DFT-r2SCAN predicts that rhombohedral CdInAsS (#160) (under uniaxial strain of +1.5% in the [0001] direction, other dimensions fixed) has an energy relative to the unstrained cell of 1.726 meV/atom and a uniaxial stress, positive in tension of 1.516 GPa. DFT-PBEsol gives Ru4ZrGe3 (Im-3m) a volume of 14.2 Å³/atom. PET-OMat-S (machine-learned potential) gives NbPt2Ag (P4/mmm) a formation energy of -0.32 eV/atom. rVV10 gives trigonal ordered PtS0.75Se1.25 (#156) a volume of 20.7 Å³/atom. DFT (LDA) predicts that orthorhombic Ta2WCO2 (#38) (remark: doubtful: it includes the strain energy of another functional's geometry) has a formation energy of -1.16 eV/atom. rSCAN predicts that cubic TiTaNbRh intermetallic (#216) (remark: doubtful) has a mean Fermi velocity of 3.063 10⁵ m/s. DFT-PBEsol predicts that hexagonal Cd3N2 (cadmium nitride) (#194) has a volume of 16.0 Å³/atom. DFT-r2SCAN predicts that tetragonal LaGaSi (lanthanum gallium silicide) (#109) has a volume of 22.4 Å³/atom. MS2 gives cubic InAlO3 (indium aluminum oxide) (#221) a volume of 9.9 Å³/atom. DFT (LDA) predicts that monoclinic In3YSb2Se6 (#8) has a hole mass (harmonic mean over directions) of 0.246 m_e. DFT-r2SCAN gives hexagonal Ba3B2Sn3O12 (#189) a theoretical band gap of 3.27 eV. DFT (LDA) predicts that tetragonal TiNbCN (#123) (constrained to the ZrNbCN lattice) (remark: without LO-TO splitting) has a highest zone-center phonon of 515 cm-1.